First-principles data

LiV2OF7 (Imm2) / r2SCAN+U / D_calc: 3.32 g/cm^3 / energy relative to competing phases: 67 meV per atom
Ca2AgCdO4 (C2/m) / PBE0 / calculated Eg: 2.70 eV
Mn3ReO6 (P1) / r2SCAN+U / E_f: -1.94 eV atom⁻¹
BeAlAsTe (P3m1) / r2SCAN+rVV10 / D_calc: 4.37 g/cm^3 / energy relative to competing phases: 29 meV per atom / cohesive energy Ec: 3.80 eV atom⁻¹
Be5B7 (P-43m) / DFT-PBE / net magnetic moment μ: 0.00 μB per atom
Lu3BiO4Cl4 (P4mm) / r2SCAN+rVV10 / G: 32.3 GPa / elastic modulus: 84.6 GPa
Pd(BF4)F3 (P2/c) / DFT (r2SCAN) / reaction energy for F2 evolution: 1.76 eV per molecule / weight fraction released as F2 in the first step: 7.6 %
Y2SbS3I3 (P21/m) / r2SCAN+D4 / E_f: -1.48 eV atom⁻¹